Calculated properties

The neutral nitrogen vacancy (V_N) in CaSnN2 in I-42d (cell size N_atoms = 32) was studied in r²SCAN, where its maximum displacement of a host atom from its unrelaxed position equals 0.100 Å.
A neutral Li interstitial in InGa5P6 in Pm (24-atom cell) was studied in r²SCAN, where its maximum displacement of a host atom from its unrelaxed position equals 0.091 Å.
A neutral gallium interstitial (Ga_i) in InGa3Al3Sb7 in Imm2 (cell size N_atoms = 28) was studied in r²SCAN, where its maximum displacement of a host atom from its unrelaxed position equals 0.146 Å.
A neutral fluorine interstitial (F_i) in Tl2VF6 in Fm-3m (cell size N_atoms = 36) was studied in r²SCAN, where its maximum displacement of a host atom from its unrelaxed position equals 0.095 Å.